With HSE06, we obtain for Rb4RuO4 (rubidium ruthenium oxide) [C2/m] (shear strain of +3.38% between the [100] and [010] directions) a total magnetic moment per atom of 0.22 μB per atom.

With optPBE-vdW, we obtain for the Hf-Co-Ag compound Hf4CoAg [P4/mmm] a total magnetic moment per atom of 0.07 μB per atom.

With r²SCAN, we obtain for FeO2 [P42nm] (+0.8% uniaxial strain along [100]) a total magnetic moment per atom of 0.00 μB per atom.

Calculations on MnZrF6 (manganese zirconium fluoride) [Fm-3m] (fixed MnTiF6 cell) with PBEsol yield a total magnetic moment per atom of 0.62 μB per atom.